crystal; space group; theory; remark; energy of mixing from NaBr and RbBr in the Fm-3m structure [meV/atom]
ordered Rb0.5Na0.5Br; P4/mmm; DFT-LDA; doubtful: the cell and its end members may not have kept one structure; 82.78